Task: estimate the transition-state theory on optB88-vdW//r2SCAN+rVV10 result for the reaction [C2H2N3]* + Hf(NMe2)4 → NMe2* + [C2H2N3]Hf(NMe2)3 (Hf(NMe2)4 = tetrakis(dimethylamido)hafnium) at a full inhibitor layer of 1,2,4-triazole (bound by triazole + NH2* → C2H2N3* + NH3; 3.4 per nm²) on amorphous Si3N4 with 4.3 NH2 and 4.3 NH per nm² (1.16 nm² cell, gas at 10 Pa) (remark: not checked against measurements; its edge-sharing tetrahedra may be unusually reactive; one patch of a glass that a learned potential made; the slab has a lower form; with estimated vibrations).
Answer: log10 k_fwd (k_fwd in s⁻¹, adsorbed reactant) at 250 °C -4.5

Task: estimate the rev-vdW-DF2 result for the reaction cyclo[CH(SiCl)CHCHCHCH]* → (Cp)* + SiCl* on Si/Ti-terminated C54-TiSi2(131) (axes a < b < c) (remark: an earlier saddle may be higher).
Answer: d(Si–C) at the transition state for the bond being cleaved 3.56 Å, absolute value of the transition-state imaginary frequency, frozen slab 61 1/cm, Q_ads^TS (Bader, net) -0.68 e and ZPE correction to E_a,fwd 0.06 eV

Q: What does PBEsol (partly with r2SCAN force constants) + T-matrix and Boltzmann transport give for an Al_{B} center in zinc-blende boron monophosphide (#216) (neutral charge state, defect density 1×10²⁰ cm⁻³) (remark: the same calculation in r2SCAN missed its lab check)?
A: The κ_ph at 300 K for a 20 nm phonon-boundary scattering length is 26.3 W m⁻¹ K⁻¹, the κ_ph at 300 K for a 100 nm phonon-boundary scattering length is 59.4 W m⁻¹ K⁻¹ and the κ_ph at 300 K for a 1000 nm phonon-boundary scattering length is 116 W m⁻¹ K⁻¹.

Task: estimate the PBEsol on HSE06 geometries result for a Ge_{Zr} center in monoclinic zirconium(IV) oxide (charge +1, spin 1/2, about C1 symmetry, nucleus: Zr with 7 O at 2.03 to 2.22 Å, 2.21 Å from the atom with the most spin) (remark: the isotropic part lacks core polarization).
Answer: ⁹¹Zr anisotropic hyperfine coupling constant b (A∥ = a + 2b) -0.58 MHz

Q: What does DFT (r2SCAN) give for an In atom (bonded to 4 O; 3.65 Å from the defect) at an O vacancy holding one H (charge -1; as H on metal; the missing O was bonded to 2 Ga and 2 Zn; nearest metals Ga at 1.3 Å, Zn at 1.8 Å, Zn at 2.0 Å, Zn at 3.1 Å and Ga at 3.6 Å) in amorphous In-Ga-Zn oxide (In:Ga:Zn = 1:3:6) (remark: such values missed their lab check, which had only other elements; a learned potential made the glass; metals trap two of the electrons, and in HSE06 such forms are almost never as stable as charge +1; includes a lasting rearrangement of the glass)?
A: The ¹¹⁵In quadrupole coupling C_Q (eQV_zz/h) is -225 MHz and the quadrupole asymmetry parameter η is 0.81.

Task: estimate the DFT (r2SCAN) result for B on Si's site next to interstitial Cu in alpha-quartz SiO2 (P3221) (charge +1, C1 symmetry, local vibrational mode: the highest of 3) (remark: may lie within the host's longitudinal optical band).
Answer: fractional contribution of the defect's boron atom to the kinetic energy of the mode 0.38, fraction of the mode's kinetic energy on one O atom 1.39 Å from the defect B atom 0.23, fraction of the mode's kinetic energy on one O atom 1.41 Å from the defect B atom 0.07 and polar angle θ of the displacement relative to c (defect B) 31 degrees

Q: What does HSE06 on r2SCAN+rVV10 geometries give for polar orthorhombic (Pca21) Hf0.5Zr0.5O2 with Nd on 12.5% of the cation sites and compensating vacancies on 3.12% of the O sites (stress-free, one quasi-random Hf14Zr14Nd4O62 cell, uniform polarization reversal through the tetragonal structure) (remark: not checked against measurements; the tetragonal structure is distorted; the reversed state isn't stable)?
A: The barrier to reach the tetragonal phase is 23.2 meV per formula unit.

Q: What does B2GP-PLYP-D3(BJ)//ωB97X-D3(BJ) give for gaseous AcOnBu (name: butyl acetate) (remark: not checked against measurements; the ion is at best metastable)?
A: The adiabatic electron affinity (anion is a weakly bound complex of fragments) is -0.18 eV.

Q: What does B3LYP-D4/C-PCM give for the second transition state in the aqueous cleavage of the Sn-O bond of Sn(OH)3-OSn(OH)3 (a cluster model of SnO2) by F⁻ (1 further explicit water, etchant at 1 mol/L, a path on which the metal first binds the new group; at this point: H transfer)?
A: The r(Sn–O_leaving) is 2.070 Å and the magnitude of the imaginary wavenumber is 1314 1/cm.

Q: What does DFT-LDA give for the polar Pca2₁ phase of HfO2 with 3.12 cat.% Sr and compensating vacancies on 1.56% of O sites (ε = -2% (biaxial), (001) film, Hf31SrO63 SQS supercell, uniform P reversal, spacer and polar layers trading places) (remark: not checked against measurements)?
A: The ferroelectric switching energy barrier is 78.4 meV per formula unit, the energy difference between the reversed and initial states at fixed dopant positions is 29.2 meV per formula unit and the spontaneous polarisation along c, taken as half the switched charge is 57.4 μC/cm2.

Q: What does LAK ΔSCF on r2SCAN geometries give for an O atom (neighbours In at 2.11 Å (which has 6 O), In at 2.16 Å (6 O), In at 2.30 Å (5 O), In at 2.64 Å (6 O); 2.58 Å from the defect) at interstitial H (charge -1; as H on metal; nearest metals In at 1.8 Å, In at 2.2 Å, In at 2.5 Å, In at 3.0 Å and In at 3.1 Å) in amorphous ternary oxide containing indium and gallium in a mole ratio of 3 to 1 (remark: not checked against measurements; a learned potential made the glass; usually not the lowest form at this charge; without the cell's charged background, about 0.2 eV higher per unit of positive charge)?
A: The O 1s core-level shift (CLS) from the mean O binding energy in the pristine film is -0.85 eV.

Task: estimate the TASK on r2SCAN geometries result for cubic SiC (3C, F-43m) with 3.12% of the carbon atoms replaced by antimony (1.5×10²¹ cm⁻³) (neutral dopants in a periodic supercell, undoped r2SCAN lattice parameters, without SOC) (remark: the same calculation in HSE06 missed its lab check).
Answer: theoretical shift in bandgap energy from the undoped to the doped crystal (host-like band edges) -0.595 eV